{"formula": "monoclinic C12H8Ag2FeN8", "sg": "#15", "xc": "r2SCAN+rVV10", "electron effective mass m_e* at 20° to [101] [m_e]": 2.5, "electron mass parallel to the b-axis [m_e]": 20, "electron effective mass m_e* at 15° to [10−1] [m_e]": 44}
{"formula": "monoclinic Sc2GeTe4", "sg": "#12", "xc": "r2SCAN+rVV10", "effective electron mass at 3° to the a direction [m_e]": 0.23, "electron mass parallel to the b-axis [m_e]": 0.43, "electron effective mass at 3° from the normal to the ab plane [m_e]": 0.54}
{"formula": "orthorhombic Cs3Na2Cl5", "sg": "#71", "xc": "r2SCAN+rVV10", "electron effective mass along [100] [m_e]": 0.44, "electron mass parallel to the b-axis [m_e]": 0.46, "electron m* (∥ c) [m_e]": 0.47}
{"formula": "monoclinic Sr3AsP", "sg": "#15", "xc": "r2SCAN+rVV10", "electron mass parallel to the b-axis [m_e]": 0.27, "m_n* at 7° to the bc-plane normal [m_e]": 0.28, "electron effective mass at 7° from the c axis [m_e]": 0.29}
{"formula": "tetragonal Cs2SrSnBr6", "sg": "#123", "xc": "r2SCAN+rVV10", "m_n* parallel to the (001) plane [m_e]": 0.19, "electron m* (∥ c) [m_e]": 25}
{"formula": "paramelaconite (Cu4O3)", "xc": "r2SCAN", "m_n* parallel to the (001) plane [m_e]": 2.8, "electron m* (∥ c) [m_e]": 4.7}
{"formula": "monoclinic Mg5CdS6", "sg": "#12", "xc": "r2SCAN", "effective electron mass at 14° to the a direction [m_e]": 0.36, "electron effective mass at 14° from the normal to the ab plane [m_e]": 0.37, "electron mass parallel to the b-axis [m_e]": 0.42}
{"formula": "K2ZnSi4O10", "sg": "P212121", "xc": "r2SCAN", "electron effective mass along [100] [m_e]": 0.50, "electron m* (∥ c) [m_e]": 0.51, "electron mass parallel to the b-axis [m_e]": 0.51}
{"formula": "monoclinic Re3Se4Br", "sg": "#14", "xc": "r2SCAN", "effective electron mass at 7° to the a direction [m_e]": 1.4, "electron mass parallel to the b-axis [m_e]": 6.3, "electron effective mass at 7° from the normal to the ab plane [m_e]": 8.1}
{"formula": "C10H12Se4", "sg": "P21/c", "xc": "r2SCAN+rVV10", "electron mass parallel to the b-axis [m_e]": 1.2, "electron effective mass at 4° from the normal to the ab plane [m_e]": 2.5, "effective electron mass at 4° to the a direction [m_e]": 8.2}
{"formula": "RbAg3Br4", "sg": "I-42m", "xc": "r2SCAN+rVV10", "m_n* parallel to the (001) plane [m_e]": 0.22, "electron m* (∥ c) [m_e]": 0.43}
{"formula": "rhombohedral KLiSr2Cl6", "sg": "#146", "xc": "r2SCAN+rVV10", "m_n* parallel to the (001) plane [m_e]": 0.46, "electron m* (∥ c) [m_e]": 0.48}
{"formula": "monoclinic KVP2S7", "sg": "#5", "xc": "r2SCAN", "electron effective mass along [100] [m_e]": 4.2, "electron mass parallel to the b-axis [m_e]": 16}
{"formula": "Pr2H2Br3Cl", "sg": "P3m1", "xc": "r2SCAN+rVV10", "m_n* parallel to the (001) plane [m_e]": 2.5, "electron m* (∥ c) [m_e]": 2.5}
{"formula": "Ba2MnZrS5", "sg": "Cmc21", "xc": "r2SCAN+rVV10", "electron effective mass along [100] [m_e]": 0.29, "electron m* (∥ c) [m_e]": 1.0, "electron mass parallel to the b-axis [m_e]": 5.0}
{"formula": "CaUS3", "sg": "Pnma", "xc": "r2SCAN", "electron mass parallel to the b-axis [m_e]": 2.9, "electron effective mass along [100] [m_e]": 6.9}